First-principles data

## Na3Os5Pb2 (P-3m1)
DFT-r2SCAN results
D<sub>calc</sub>: 10.94 g/cm³
decomposition energy ΔE<sub>d</sub> (compound minus competing phases): 84 meV atom⁻¹
energy of cohesion: 4.99 eV atom⁻¹
total density of states (TDOS) at E<sub>F</sub>: 0.53 per eV per atom

## orthorhombic bismuth copper titanium oxide (BiCuTiO<sub>4</sub>) (Aem2)
r2SCAN+rVV10 results
net magnetization: 0.00 μ_B/atom

## monoclinic gallium aluminum sulfide (GaAlS<sub>3</sub>) (C2/m), spin-restricted
r2SCAN+rVV10 results
atomic volume: 18.8 A^3/atom

## monoclinic strontium hafnium titanium oxide (Sr<sub>4</sub>HfTiO<sub>8</sub>) (C2/m)
DFT-r2SCAN results
D<sub>calc</sub>: 5.81 g/cm³
energy of cohesion: 6.31 eV atom⁻¹

## triclinic CaCoCrVSe<sub>6</sub> (P-1)
DFT-r2SCAN results
D<sub>calc</sub>: 5.21 g/cm³
decomposition energy ΔE<sub>d</sub> (compound minus competing phases): 71 meV atom⁻¹
energy of cohesion: 3.97 eV atom⁻¹
total density of states (TDOS) at E<sub>F</sub>: 0.14 per eV per atom

## ZrReSi (P-62m)
DFT-r2SCAN results
shear modulus: 139 GPa
Young's modulus of elasticity: 345 GPa

## orthorhombic Ni<sub>2</sub>TeS<sub>2</sub> (Pbcn)
r2SCAN+rVV10 results
D<sub>calc</sub>: 6.33 g/cm³
decomposition energy ΔE<sub>d</sub> (compound minus competing phases): 161 meV atom⁻¹
energy of cohesion: 3.96 eV atom⁻¹
total density of states (TDOS) at E<sub>F</sub>: 0.51 per eV per atom

## tetragonal ZrOSe (P4/nmm)
r2SCAN+rVV10 results
E<sub>form</sub>: -2.68 eV atom⁻¹

## bowieite (Rh<sub>2</sub>S<sub>3</sub>)
DFT-r2SCAN results
D<sub>calc</sub>: 6.36 g/cm³
decomposition energy ΔE<sub>d</sub> (compound minus competing phases): -23 meV atom⁻¹
energy of cohesion: 4.56 eV atom⁻¹
measured: density 6.4 g/cm³ (298 K), cohesive energy 4.61 eV per atom

## monoclinic K<sub>4</sub>Mo<sub>2</sub>O<sub>7</sub>(O<sub>2</sub>) (Cm)
DFT-HSE06 results
calculated E<sub>g</sub>^dir: 4.83 eV

## Co8Ge (I4/mmm)
DFT-PBEsol results
atomic volume: 10.6 A^3/atom

## triclinic strontium copper oxide (Sr<sub>16</sub>Cu<sub>8</sub>O<sub>23</sub>) (P-1)
r2SCAN+U results
remark: not an altermagnet
current spin polarization P (maximized over direction): 0.00 %
maximal altermagnetic spin-splitting energy: 0.00 eV
avg. altermagnetic splitting ΔE<sub>avg</sub>: 0.000 eV